SiS2-type beryllium chloride (-1% (100) biaxial strain) was studied in GLLB-SC, where its hole effective mass (harmonic mean over directions) equals 3.147 m0.
Within PBE+D3(BJ), t-barium tetrafluorostannate (+1% [110] uniaxial strain) is found to have a lowest Γ-point phonon frequency excluding acoustic modes (imaginary reported as negative) of 33.12 cm⁻¹, an average electronic part of the relative permittivity of 3.160 and a polarization-averaged long-wavelength refractive index of 1.778.
HfZr$_{2}$GeO$_{8}$ (Amm2, no. 38) was studied in GGA-PBEsol, where its enthalpy of formation equals -3.01 eV/atom.
RuSi2 (Fm-3m) was studied in PET-OMat-S (machine-learned potential) (remark: doubtful: the cell is unstable against strain in DFT), where its K$_{0}$ equals 168 GPa.
Within GGA-PBE, In$_{2}$GaAs$_{2}$Sb (Imm2, no. 44) (+0.75% (001) biaxial strain) is found to have a lattice parameter a of 4.404 Å, a b-axis lattice constant of 4.427 Å, a lattice constant c of 18.47 Å, a mass per unit volume of 5.266 g/cc, an average nearest-neighbor distance of 2.651 Å and a minimum first-shell coordination distance d$_{min}$ of As of 2.579 Å.
PbHgSe$_{2}$ (P-6m2, no. 187) was studied in rev-vdW-DF2, where its enthalpy of formation equals -0.10 eV/atom.
CaFCl (P63/mmc) (+1.5% uniaxial strain along [1-100], other dimensions held) was studied in PBE+D3, where its average electron effective mass equals 0.55 m0.
W4SSe7 (P3m1) was studied in GFN1-xTB (tight binding), where its hole effective mass (harmonic mean over directions) equals 0.882 m0.
magnesium germanium nitride (MgGeN$_{2}$) (P3m1, no. 156) (-0.75% (0001) biaxial strain) was studied in MS2, where its E$_{strain}$ equals 1.636 meV/atom and its half-trace of the in-plane stress tensor (compression negative) equals -2.532 GPa.
Within optB86b-vdW, body-centered cubic palladium is found to have an electronic density of states near the Fermi level (within about 0.2 eV) of 1.286 states/eV per atom, a Fermi velocity averaged over the Fermi surface of 4.749 10⁵ m/s and a ΔE vs. HCP of 14.73 meV/atom.
Ag$_{2}$CrI$_{6}$O$_{18}$ (R-3, no. 148) was studied in PBE+U, where its lattice parameter a equals 10.96 Å and its lattice constant c equals 12.00 Å.
GaBPSb (R3m, no. 160) was studied in GGA-PBE, where its electronic density of states near the Fermi level (within about 0.2 eV) equals 0.340 states/eV per atom and its Fermi velocity averaged over the Fermi surface equals 9.448 10⁵ m/s.
Mg$_{4}$CuO$_{5}$ (I4/mmm, no. 139) (-1% (001) biaxial strain) was studied in GGA-PBEsol, where its lattice parameter a equals 2.943 Å, its lattice constant c equals 21.20 Å, its mass per unit volume equals 4.354 g/cc, its average nearest-neighbor distance equals 2.081 Å, its minimum first-shell coordination distance d$_{min}$ of O equals 2.081 Å and its longest O bond length in the first coordination shell equals 2.146 Å.
LiMnO2 (P-1) (-1.5% biaxial strain in the (001) plane) was studied in HSE06 hybrid DFT, where its net magnetization equals 0.00 μB/atom.
Within optB88-vdW, Sc$_{2}$AsPO$_{8}$ (I-4m2, no. 119) (+3% [100] uniaxial strain) is found to have a hole effective mass (harmonic mean over directions) of 2.931 m0.
Pd$_{3}$Cu$_{3}$Sb$_{2}$ (Pmm2, no. 25) was studied in LAK (remark: doubtful: it includes the strain energy of another functional's geometry), where its enthalpy of formation equals -0.09 eV/atom.